First-principles data

Formula & Space group & Theory & Interband ε2 averaged over 800–2500 nm \\
\hline
Ca2RuRh3Si4 & P-4m2 & r2SCAN & 24 \\
LaIrSn5 & P4/mmm & r2SCAN & 43 \\
FeRu₄Ir₄ & #139 & r2SCAN & 109 \\
Mn₂Fe & #139 & r2SCAN & 41 \\
LaNiPdSb₂ & #129 & r2SCAN & 30 \\
NbVIrPt & #47 & r2SCAN & 38 \\
Pd5Cu3 & Cmmm & r2SCAN & 33 \\
D022 HfGa₃ & - & r2SCAN & 15 \\
Pd6Cu5Ge & Immm & r2SCAN & 37 \\
SrPdIn₂Si & #107 & r2SCAN & 12 \\
Co₃Ga₃Ge & #166 & r2SCAN & 18 \\
Ti₅Ir₄Cu & #123 & r2SCAN & 34 \\
SrCaSn₂ & #26 & r2SCAN & 7.9 \\
La₄Pd & #87 & r2SCAN & 45 \\
ScAg₇ & #225 & r2SCAN & 52 \\
VPdAl₂ & #123 & r2SCAN & 30 \\